r²SCAN ΔSCF on HSE06 geometries gives a Si atom (bonded to 1 F at 1.58 Å and 3 O at 1.61 Å; bonded to the added F; 5.7 Å into the amorphous SiO2 from the other interface) at a Si dangling bond (backed by three O) with added F (charge 0; 5.6 Å into the amorphous SiO2 from the interface) in a stack of crystalline Si(001) with a nitrided SiO2 overlayer (remark: atoms' shifts narrowly missed their lab check; one small model of the interface; the frozen core made Si's shifts 12% too large in test molecules) a core-level Si 2p binding-energy shift (relative to the same atom without the defect) of 1.02 eV. rev-vdW-DF2 predicts that a bilayer of MoSiGeN4 (N-Si-N-Mo-N-Ge-N from the bottom) on MoSiGeN4 (N-Ge-N-Mo-N-Si-N from the bottom) in AbBcBbA BcCaCcB stacking (stacking listed bottom to top, anions in uppercase) (remark: not checked against measurements) has a valence band maximum relative to the vacuum above of -5.778 eV and a conduction band minimum relative to the vacuum above of -4.588 eV. PBEsol on HSE06 geometries gives iridium substituting for gallium in beta-gallia (charge +1, spin 1/2, on the Ga site with 6 O at a mean 2.00 Å, about Cs symmetry, nucleus: Ga with 6 O at 1.91 to 2.14 Å, 3.13 Å from the atom with the most spin, mean of 2 alike) (remark: the isotropic part lacks core polarization) an isotropic ⁶⁹Ga hyperfine coupling a of 31.5 MHz and an axial ⁶⁹Ga hyperfine coupling b (A∥ = a + 2b) of 1.33 MHz. harmonic transition-state theory on rev-vdW-DF2 gives the reaction AlH3(N(CH3)3)* → AlH3* + N(CH3)3* on Al-terminated γ-TiAl(110) precovered with 7.3 Br per nm² (lateral cell area: 1.37 nm²) (remark: this method missed its lab check on clean surfaces' barriers; the surface itself rearranges; the layer rearranges into a lower form than its reference; an adsorbed state may be short-lived; it may split as it lands; the layer has a lower arrangement that the search missed; the barrier may be too high, as the path starts above the reactants' lowest state; the saddle has no imaginary mode on a rigid slab; counts from the reactant's rearranged layer; the top may be too high, as its layer is in a higher form than the reactant's; may include a further rebuilding of the surface; may be too fast, as any rise to the separated fragments isn't counted) a log10 of the forward rate constant in s⁻¹ (200 °C) of 2.3, a log10 of the forward rate constant in s⁻¹ (300 °C) of 4.2 and a log10 of the forward rate constant in s⁻¹ (400 °C) of 5.5. HSE06-D3(BJ)//r²SCAN+rVV10 gives the reaction O-H* + SiH2(NMe2)2 → O-SiH2(NMe2)* + HNMe2 (first ligand exchange) on OH-terminated α-cristobalite SiO2(101) with 4.9 OH nm⁻² as single silanols (lateral cell size 1.63 nm²) (remark: not checked against measurements) an adsorption energy before reaction (negative if bound) of -0.95 eV and a reaction energy (from the separated reactants to the separated products, at the best site found) of -1.06 eV. ωB97M-V/SMD//B3LYP-D4 predicts that the aqueous oxidation of the Ge-H bond of GeH(SiH3)2-H (a cluster model of SiGe) by H2O2 with F⁻ (3 further explicit waters, etchant at 1 mol/L, its parts already together, one-step oxidation) (remark: this method missed its lab check; probably too high, as this functional overestimates saddles with a long O-O bond) has a Gibbs energy of the transition state relative to the separated reactants (Ge-O forms, H-O forms, Ge-H breaks, O-O breaks and H transfer, 25 °C) of 162.2 kJ/mol. HSE06 hybrid DFT predicts that manganese substituting for gallium neighboring a vacant nitrogen site in wurtzite gallium(III) nitride (charge 0, spin 5/2, about Cs symmetry, nucleus: Ga with 4 N at 1.92 to 1.96 Å, 3.29 Å from the atom with the most spin, mean of 2 alike) (remark: the isotropic part lacks core polarization) has an isotropic ⁶⁹Ga hyperfine coupling a of 9.66 MHz and an axial ⁶⁹Ga hyperfine coupling b (A∥ = a + 2b) of 0.65 MHz. r²SCAN + T-matrix and Boltzmann transport gives interstitial Na in β-Si3N4 (space group P63/m) (charge +1, no free-carrier scattering, 1e20 defects/cm³, averaged over directions) (remark: this method missed its lab check on dopants that give free carriers; the defect's scattering is probably a little low; this method makes the pure crystal's conductivity far too high; rough, as an atom is too loosely held to be harmonic) a lattice thermal conductivity at 300 K (free paths limited by boundaries to 20 nm) of 22.1 W/(m K), a lattice thermal conductivity at 300 K (free paths limited by boundaries to 100 nm) of 52.0 W/(m K) and a lattice thermal conductivity at 300 K (free paths limited by boundaries to 1000 nm) of 102 W/(m K). r2SCAN meta-GGA predicts that polar orthorhombic (Pca21) HfO2 with Gd on 6.25% of the cation sites and compensating vacancies on 1.56% of the O sites (clamped to the polar phase's (001) plane at +1% biaxial strain, in its own lowest orientation, one quasi-random Hf30Gd2O63 cell) (remark: not checked against measurements) has an energy relative to the polar Pca21 film of -5.7 meV per formula unit. r²SCAN + Landauer transport predicts that Co at the Σ19 (331)[1-10] symmetric tilt CSL boundary in fcc Cu (substitutional at Cu site, 3.59 solute atoms/nm²) (remark: this method missed its lab check on pure metals' clean boundaries; the solute hardly binds there; the solute's site lies off the boundary plane; what a magnetic solute adds depends strongly on the functional; may not be converged) has a specific resistance added to the clean boundary's of 0.107 fΩ m², a specific resistance of 0.362 fΩ m², a mean electron reflection probability of 29.5 % and a Landauer conductance per area of 0.8152 ×10¹⁵ S/m². r²SCAN+rVV10 predicts that NiSi(010) (Pnma, b < a and b < c) with 0.9 S atoms per nm² adsorbed on the clean surface (A = 1.13 nm² per surface cell) (remark: a rebuilt layer, which a real surface needn't reach; the starting surface has a lower form) has a work function of 4.96 eV and a change in work function from the unmodified surface of 0.17 eV. HSE06 hybrid DFT gives Ca on Y's site next to Ge on Y's site in cubic Y2O3 (space group Ia-3) (charge +2, spin 1, on the Y site with 6 O at a mean 2.28 Å and the Y site with 6 O at a mean 2.28 Å, about C1 symmetry, nucleus: O with 4 Y at 2.20 to 2.36 Å, 2.76 Å from the atom with the most spin) a net p spin on the atom (in its PAW sphere) of 0.059 electrons. HSE06-D3(BJ)//r²SCAN+rVV10 predicts that the reaction Br* + H* → HBr(g) (recombinative desorption) at the two atoms of the upper terrace's last dimer (Si-Br and Si-H) on stepped Si(001)-(2×1) (rebonded SB steps, otherwise clean) (lateral cell area of 4.73 nm²) (remark: r2SCAN+rVV10 missed its lab check on barriers; a lower path may exist; no saddle was found; other bonds change too; the steps were kept buckled, though a level form with spins is lower in some methods) has an activation barrier of 2.89 eV. r2SCAN meta-GGA predicts that C on O's site next to Sr on Hf's site in HfZrO4 (space group Pc) (an ordered alloy, in its lowest form at each charge) (remark: not checked against measurements) has a relaxation volume (charge -2, Fermi level at the valence band top) of 18.4 Å³, a relaxation volume (charge -2, Fermi level at the conduction band bottom) of 14.3 Å³, a slope of the formation energy with tensile biaxial strain in the (001) plane (charge -2, Fermi level at the valence band top) of -212 meV/% and a slope of the formation energy with tensile strain under uniaxial stress along [100] (charge -2, Fermi level at the valence band top) of -68 meV/%. DD-RSH-CAM + a hydrogenic model with r²SCAN's band mass gives yttrium substituting for zinc in MgZnO2 (space group Pmc21) (atomically ordered alloy) (remark: the host's gap may be too wide; this method missed its lab check) a transition level above valence band (+1/0) of 5.65 eV and a transition level below conduction band (+1/0) of 0.08 eV. RPBE at r²SCAN's lattice predicts that aluminum substituting for lanthanum neighboring zirconium substituting for lanthanum in hexagonal lanthanum(III) oxide (space group P-3m1) (+1 charge state, slightly distorted from Cs to C1 symmetry) has a mean distance from Al to 4 O neighbours (for the defect's Al) of 1.810 Å.